First-principles data

DFT (LDA) run on Zr3IrCoNiAl3 (P-62c, No. 190) (remark: doubtful: it includes the strain energy of another functional's geometry) finished: relative energy E_rel (reference: P-6 ordering) = 5.342 meV per atom